rhombohedral BiSbSeTe2 in R3m, rhombohedral, two-dimensional crystal, 1 monolayer by PBE+D3(BJ) (remark: doubtful) → valence band maximum below the vacuum level 5.5 eV
Cd2SSe in Pmn21, (100) surface, 8.3 Å film by PBE → valence band maximum below the vacuum level 5.9 eV